Simulation summary

Task: estimate the DFT-r2SCAN result for ZrTi2Ni2Pd2As4 (Pm, no. 6).
Answer: Drude plasma energy ħΩ_p 0.79 eV, vF,rms 1.67 ×10⁵ m/s, electrical resistivity times electron MFP 146 ×10⁻¹⁶ Ω m², ωp,min 0.57 eV, maximum plasma frequency 0.96 eV and ρ × λ (best axis) 100 ×10⁻¹⁶ Ω m²

Task: estimate the DFT-r2SCAN result for CaIrAl4 (Pmma, no. 51).
Answer: Drude plasma energy ħΩ_p 3.78 eV, vF,rms 6.31 ×10⁵ m/s, electrical resistivity times electron MFP 23.3 ×10⁻¹⁶ Ω m², ωp,min 3.16 eV, maximum plasma frequency 4.68 eV and ρ × λ (best axis) 16.5 ×10⁻¹⁶ Ω m²

Q: What does DFT-r2SCAN give for CaMn2Ga9 (P6/mmm, no. 191)?
A: The Drude plasma energy ħΩ_p is 2.85 eV, the vF,rms is 3.97 ×10⁵ m/s, the electrical resistivity times electron MFP is 25.2 ×10⁻¹⁶ Ω m², the ωp,min is 2.29 eV, the maximum plasma frequency is 3.72 eV and the ρ × λ (best axis) is 16.1 ×10⁻¹⁶ Ω m².

Q: What does DFT-r2SCAN give for Ag8Al3 (C2/m, no. 12)?
A: The Drude plasma energy ħΩ_p is 7.63 eV, the vF,rms is 12.0 ×10⁵ m/s, the electrical resistivity times electron MFP is 10.4 ×10⁻¹⁶ Ω m², the ωp,min is 7.15 eV, the maximum plasma frequency is 8.14 eV and the ρ × λ (best axis) is 9.41 ×10⁻¹⁶ Ω m².